Q: What does vdW-DF3-opt2 give for an indium atom occupying a hafnium lattice site (InHf) in ordered Hf0.5Ti0.5Te2 (Imma, No. 74) (site fraction 1/4) (remark: doubtful: it includes the strain energy of another functional's geometry)?
A: The ΔE_sub is 2.18 eV.